With HSE12s, we obtain for the Sr5MgIn4 (110) surface (P4/mmm, tetragonal) (slab thickness = 8.6 Å) (remark: doubtful: it includes the strain energy of another functional's geometry) a γ_surf of 0.6 J m⁻².
Calculations on a Se-for-As substitution (Se_As) (site 2 of 2) in ordered In0.5Ga0.5As0.375Sb0.625 (P1, triclinic) (site fraction 1/6) with DFT (r2SCAN) yield a lattice parameter a of 6.220 Å, a lattice parameter b of 8.792 Å, a c-axis lattice parameter of 9.767 Å, an avg. dopant–NN distance (4 neighbors) of 2.700 Å and a change in average atomic volume of 1.115 %.